Formula  Space group  System  Theory  Remark  Result
2H-molybdenum diselenide  -  point defect Sn_Mo, 1 of 8 replaced  DFT-LDA  doubtful: the moment doesn't fit the electron count, so bands are partly filled on this k-mesh  total magnetic moment per cell 1.131 μB; highest spin magnetic moment among all atomic sites 0.228 μB
SnGeSi2O8  P-4  neutral Si vacancy, 48-atom cell  DFT (PBEsol)  -  total magnetic moment per cell 4 μB; highest spin magnetic moment among all atomic sites 0.908 μB
scheelite-type strontium molybdate  I4₁/a, No. 88  point defect Sb_Mo, 1 of 4 replaced  r2SCAN meta-GGA  -  total magnetic moment per cell 1 μB; highest spin magnetic moment among all atomic sites 0.169 μB
Zn₂In₂S₅  -  point defect V_Zn⁰ (site 2 of 2) in a sheet, 36-site supercell  DFT (PBEsol)  doubtful: the moment doesn't fit the electron count, so bands are partly filled on this k-mesh  total magnetic moment per cell 1.556 μB; highest spin magnetic moment among all atomic sites 0.216 μB
PtNi₃O₆  R3, No. 146  point defect Pt_Ni⁰ (site 3 of 3), 40-site supercell  HLE16  -  total magnetic moment per cell 0.004 μB; highest spin magnetic moment among all atomic sites 1.415 μB
MgVO₂  I4₁/amd, No. 141  point defect Ti_V, 1 of 8 replaced  r2SCAN meta-GGA  -  total magnetic moment per cell 1 μB; highest spin magnetic moment among all atomic sites 2.306 μB
AcScTeO₆  P312, No. 149  point defect Scᵢ⁰, 27-site supercell  DFT (PBEsol)  -  total magnetic moment per cell 1 μB; highest spin magnetic moment among all atomic sites 0.154 μB
lithium niobite  P6₃/mmc, No. 194  point defect W_Li, 1 of 8 replaced  PBEsol+SOC  -  total magnetic moment per cell 0.966 μB; highest spin magnetic moment among all atomic sites 0.624 μB; max. abs. orbital moment on a single atom 0.129 μB
yttrium fluoroselenide  P4/nmm, No. 129  point defect V_Se⁰, 24-site supercell  MS-B86bl  -  total magnetic moment per cell 0.075 μB; highest spin magnetic moment among all atomic sites 0.007 μB
bismuth indate  R3c, No. 161  point defect Ge_Bi, 1 of 8 replaced  AM05  -  total magnetic moment per cell 0.998 μB; highest spin magnetic moment among all atomic sites 0.331 μB
vanadium pentoxide  Fdd2, No. 43  point defect Vac_O⁰ (site 3 of 3), 28-site supercell  DFT (PBEsol)  -  total magnetic moment per cell 2 μB; highest spin magnetic moment among all atomic sites 0.635 μB
Ag2HgSiS4  Pmn21  Sb substituting for Hg, 1 in 4  DFT (PBEsol)  -  total magnetic moment per cell 0.997 μB; highest spin magnetic moment among all atomic sites 0.230 μB
barium indate  Pmm2, No. 25  point defect V_Ba⁰, 36-site supercell  r2SCAN meta-GGA  doubtful: the moment doesn't fit the electron count, so bands are partly filled on this k-mesh  total magnetic moment per cell 1.556 μB; highest spin magnetic moment among all atomic sites 0.341 μB
KNbO3  Amm2  Ru substituting for Nb, 1 in 8  WC  -  total magnetic moment per cell 3 μB; highest spin magnetic moment among all atomic sites 1.648 μB
CsLi₂Sb  Pmmn, No. 59  point defect V_Sb⁰, 32-site supercell  DFT-LDA  doubtful  total magnetic moment per cell 0.497 μB; highest spin magnetic moment among all atomic sites 0.005 μB
La4YLuO9  Cm  neutral La vacancy (site 3 of 4), 30-atom cell  r2SCAN+D3(BJ)  -  total magnetic moment per cell 3 μB; highest spin magnetic moment among all atomic sites 0.635 μB
MnBi₂GeS₆  R3, No. 146  point defect Mg_Bi (site 1 of 2), 1 of 6 replaced  DFT (PBEsol)  not the ground state; doubtful: the moment doesn't fit the electron count, so bands are partly filled on this k-mesh  total magnetic moment per cell 8.875 μB; highest spin magnetic moment among all atomic sites 2.765 μB
MnAu₁₄Ge  Amm2, No. 38  point defect V_Au⁰ (site 4 of 7), 32-site supercell  DFT (PBEsol)  doubtful  total magnetic moment per cell 8.171 μB
MnAu₂Al  P6₃/mmc, No. 194  point defect Au_Al⁰, 32-site supercell  SOGGA  doubtful  total magnetic moment per cell 34.25 μB
H4CoO2Br2  C2/m  Se substituting for Br, 1 in 6  DFT (PBEsol)  -  total magnetic moment per cell 7.991 μB; highest spin magnetic moment among all atomic sites 2.427 μB
MgCd3S2Se2  R3m  neutral Mg vacancy, 32-atom cell  DFT (PBEsol)  doubtful: the moment doesn't fit the electron count, so bands are partly filled on this k-mesh  total magnetic moment per cell 1.236 μB; highest spin magnetic moment among all atomic sites 0.212 μB
Li₆FeCl₈ Suzuki phase  -  point defect Br_Cl (6-fold site), dopant: Br, 6.25%  PBEsol+U+SOC  -  total magnetic moment per cell 8.005 μB; highest spin magnetic moment among all atomic sites 3.710 μB
germanium diselenide  I4̄2d, No. 122  point defect Bi_Se, 1 of 32 replaced  r2SCAN+rVV10  -  total magnetic moment per cell 1 μB; highest spin magnetic moment among all atomic sites 0.333 μB
Sc₄Co₃Zn  P4/mmm, No. 123  point defect Al_Zn, 1 of 4 replaced  DFT (PBEsol)  doubtful  total magnetic moment per cell 2.511 μB
Ba₆ZrS₈  Fm3̄m, No. 225  point defect As_S (5-fold site), 1 of 16 replaced  DFT (PBEsol)  -  total magnetic moment per cell 1 μB; highest spin magnetic moment among all atomic sites 0.449 μB
FeIr3Ag2Rh10  Pmm2  far pair  r2SCAN meta-GGA  doubtful  total magnetic moment per cell 4.894 μB
Cd7Se6Te  I-4m2  Cl substituting for Se (site 2 of 3), 1 in 12  HSE06 hybrid DFT  doubtful: a missing or small moment may come from starting with too little spin, or none  total magnetic moment per cell 0.000 μB; highest spin magnetic moment among all atomic sites 0.000 μB
BaMnCO₃F₂  P6₃/m, No. 176  point defect Cl_O, 1 of 18 replaced  DFT (PBEsol)  -  total magnetic moment per cell 29 μB; highest spin magnetic moment among all atomic sites 4.206 μB
hexagonal chromium disilicide  -  point defect Fe_Si, 1 of 18 replaced  DFT (PBEsol)  -  total magnetic moment per cell 3.999 μB; highest spin magnetic moment among all atomic sites 2.219 μB
KMgCuS₂  P1̄, No. 2  point defect Bi_S, 1 of 12 replaced  r2SCAN meta-GGA  -  total magnetic moment per cell 1 μB; highest spin magnetic moment among all atomic sites 0.173 μB
In₃GaAl₃N₇  Cm, No. 8  point defect Cd_In (site 1 of 3), 1 of 6 replaced  HSE06 hybrid DFT  doubtful  total magnetic moment per cell 0.000 μB; highest spin magnetic moment among all atomic sites 0.211 μB
gunningite (H₂ZnSO₅)  -  point defect Zn_S⁰, 36-site supercell  r2SCAN+rVV10  -  total magnetic moment per cell 4 μB; highest spin magnetic moment among all atomic sites 0.832 μB